Formula	Symmetry	System	Method	Remark	Result
trigonal SrCd2Sb2	P-3m1, no. 164	-	PBEsol	-	DOS within ~0.4 eV of EF 0.045 states/eV per atom
orthorhombic InAl2P3	Imm2, no. 44	-	HSE06@PBE	-	theoretical lowest direct band-gap energy E_dir 2.365 eV
hexagonal Ta2NbN3	P-6, no. 174	neutral vacancy on the Ta sublattice (6-fold site), 36-atom cell	LDA	-	average outward displacement of the defect's nearest neighbors 0.070 Å; largest displacement magnitude among host-lattice atoms 0.105 Å
monoclinic NbTi3Si3Ge	Pm, no. 6	neutral Si-on-Ti antisite (site 3 of 3), 32-atom cell, from the pure elements	PBEsol	-	defect formation energy 1.31 eV
MoNi	-	(101) film, about 11 Å thick ({111} on the underlying cubic axes)	PBE	-	DOS within ~0.2 eV of EF 1.002 states/eV per atom
tetragonal V5S4 (110) surface	I4/m, no. 87	12.5 Å film	PET-OMat-S (machine-learned potential)	-	specific surface energy 0.73 J/m^2
2H-tantalum disulfide	-	-	LDA (VWN)	-	DOS within ~0.2 eV of EF 0.754 states/eV per atom
monoclinic FeCoNi (100) surface	C2/m, no. 12	17.8 Å film	MACE-MPA-0 (machine-learned potential)	-	specific surface energy 1.92 J/m^2
orthorhombic Pt10GaAlP2	Pmmm, no. 47	neutral Al-on-Pt antisite (site 4 of 4), 28-atom cell, from the pure elements	PBE	doubtful: it includes the strain energy of another functional's geometry	defect formation energy 0.06 eV
hexagonal TaWS2Se2	P-6m2, no. 187	substitutional Bi on the Se site, 1 in 8	r2SCAN+rVV10	doubtful	DOS within ~0.4 eV of EF 0.432 states/eV per atom
monoclinic TiVSi4 (001) surface	P2/c, no. 13	8.1 Å film	rev-vdW-DF2	-	DOS within ~0.2 eV of EF 0.642 states/eV per atom
monoclinic Pt9AuHg2P2	Cm, no. 8	far pair	MS2	-	DOS within ~0.4 eV of EF 0.354 states/eV per atom